First-principles data

Task: estimate the LAK on r2SCAN geometries result for an O atom (bonded to 1 In, 2 Ga and 1 Zn at 1.83 to 2.29 Å) in low-density a-InGaZnO4 model with ρ = 5.24 g·cm⁻³ (undefected host, quenched structure no. 3) (remark: such values missed their lab check; a learned potential made the glass).
Answer: C_Q(¹⁷O) -3.30 MHz